ScGaAl2N4 (P2/m) was studied in PBEsol, where its formation energy from the elements equals -1.21 eV atom⁻¹.